| Formula | System | Method | Remark | Result |
|---|---|---|---|---|
| W adatom on freestanding h-BN monolayer with a B vacancy, biaxially stretched by 2% | - | rev-vdW-DF2 on r2SCAN+rVV10 geometries | the same calculation in r2SCAN+rVV10 missed its lab check | binding energy (at its deepest site, against the free atom, positive if bound) 10.83 eV; energy relative to the free atom (at the transition state for passing through) -9.93 eV; energy relative to an adatom on the pristine sheet (at its deepest site) -10.45 eV; energy relative to an adatom on the pristine sheet (at the transition state for passing through) -9.54 eV |
| otherwise H-covered Si(110) | band of the twist of SiH2 bonded to two Si (mixed with the rock of SiH3 bonded to Si; one mode per cell) at the reacting site before the step Si2H5* → SiH* + SiH4(g) (at two bonded surface atoms (Si-Si2H5 and Si-H)), 1.3 nm² cell | r2SCAN+rVV10 | not checked against measurements; this method's intensities are noisy on Si and Ge, and weak ones by twofold or more | infrared intensity (per cell, field normal to the surface) 4.3 km/mol |
| gaseous ReO2H | name: hydridodioxorhenium | PBE0-D3(BJ)//ωB97X-D3(BJ) | not checked against measurements; a ground state's spin is unsure | adiabatic ionization energy 9.40 eV; vertical electron affinity 2.35 eV; adiabatic electron affinity 2.42 eV |
| HfCl₄ over Pt(111) partly covered by a (2×2) O adlayer of one-quarter monolayer in fcc threefold hollows | coverage 0.94 per nm², intact | r2SCAN+rVV10 | not checked against measurements; a bond of the surface opens | adsorption energy (negative if bound) -2.08 eV |
| Ruddlesden-Popper-type Sr₄Ti₃O₁₀ | (001) film at +3% biaxial strain, space group Aea2, the ideal Ruddlesden-Popper cell's axes a ≤ b | DFT (PBEsol) | the same calculation in PBEsol on the r2SCAN+rVV10 structure missed its lab check; the Ruddlesden-Popper cell can't hold tilts that may lower it | optical permittivity along a 5.18; optical permittivity along b 5.18; optical permittivity along c 5.32 |
| gaseous Y(vinyl)3 | - | PBE0-D3(BJ) | - | dipole moment 0.13 D; HOMO energy -6.74 eV; theoretical HOMO-LUMO gap 5.49 eV; zero-point energy 316.2 kJ/mol; standard entropy at 298 K 429 J/(mol K); harmonic wavenumber of the strongest infrared band 2838 cm-1 |
| C15 LuNi₂ | r2SCAN structure | LAK | - | mean Fermi velocity 3.50 ×10⁵ m/s |
| Ti(NMe2)4 adsorbed on bare NiSi(010), in the setting Pnma, whose b is the shortest axis | coverage 0.44 per nm², intact | r2SCAN+rVV10 | the thin slab distorts; the surface is metastable, as it has a lower form | net Bader charge on the adsorbate -0.69 e; work function change on adsorption -1.16 eV; magnitude of the adsorbate's Hirshfeld spin moment 0.72 μB |